Calculated properties

Task: estimate the HSE06 on r2SCAN geometries result for amorphous HfAl2O5 with one added Ir atom (q = +2, midgap Fermi level, mean over the most stable site in each supercell) (remark: not checked against measurements; a learned potential made the glass; the glass settled further in some cells).
Answer: solution energy relative to a free iridium atom -3.68 eV